First-principles data

WSi2 (I4/mmm), stacking fault on (110), with a shift of 1/4[1-11], under 3% compressive strain along the plane's normal, counting the work against that constant stress; r²SCAN (remark: rough); expansion normal to the fault: -0.08 Å
halfway point of the 1/2[1-11](110) slip path in a random bcc W0.5Mo0.5 alloy, no segregation; r²SCAN (remark: rough); expansion normal to the fault: 0.19 Å
silicon carbide (P6_3mc, No. 186), stacking fault (3,3) on (0001), polytype 4H (Ramsdell), Zhdanov stacking sequence running towards the Si face; r²SCAN; expansion normal to the fault: -0.008 Å; step in an electron's potential energy across the fault (going towards the cation face): -0.127 eV
indium(III) phosphide (F-43m, No. 216), intrinsic stacking fault on (111), short repeat cell; r²SCAN; expansion normal to the fault: 0.014 Å
boron nitride (P6_3mc, No. 186), inversion domain boundary of the type IDB* on (10-10); r²SCAN; expansion normal to the fault: 0.026 Å
beryllia (P6_3mc, No. 186), inversion domain boundary of the type IDB* on (10-10), normal strain of +3% across the plane (positive = tensile), σ_⊥ held at the resulting value and its work included; r²SCAN; expansion normal to the fault: 0.031 Å
iridium (Fm-3m, No. 225), coherent twin boundary on (111), normal strain of +3% across the plane (positive = tensile), σ_⊥ held at the resulting value and its work included; r²SCAN (remark: rough); expansion normal to the fault: 0.02 Å
rhodium metal (Fm-3m, No. 225), extrinsic stacking fault on (111); r²SCAN (remark: rough); expansion normal to the fault: 0.00 Å
BP (F-43m), intrinsic stacking fault on (111); r²SCAN; expansion normal to the fault: 0.052 Å; step in an electron's potential energy across the fault (going towards the cation face): -0.096 eV
zinc telluride (F-43m, No. 216), shifted antiphase boundary on (110), after a lateral shift from the ideal structure; r²SCAN; expansion normal to the fault: 0.322 Å
InAs (F-43m), intrinsic stacking fault on (111); r²SCAN; expansion normal to the fault: 0.014 Å; step in an electron's potential energy across the fault (going towards the cation face): 0.024 eV
boron arsenide (F-43m, No. 216), antiphase boundary on (110), after lateral rigid-body translation from the ideal structure, 2% in-plane biaxial tensile strain; r²SCAN; expansion normal to the fault: -0.001 Å
aluminium phosphide (F-43m, No. 216), antiphase boundary on (110), after a lateral shift from the ideal structure; r²SCAN; expansion normal to the fault: 0.072 Å
silicon (P6_3/mmc, No. 194), prismatic stacking fault on (11-20), displacement vector 1/2[1-101]; r²SCAN; expansion normal to the fault: 0.184 Å
gallium antimonide (F-43m, No. 216), antiphase boundary on (110), n-type, carrier concentration 2×10²⁰ cm⁻³; r²SCAN; expansion normal to the fault: 0.025 Å
GaN (P63mc), I2 stacking fault on (0001), with 10×10²⁰ free electrons per cm³; r²SCAN; expansion normal to the fault: 0.002 Å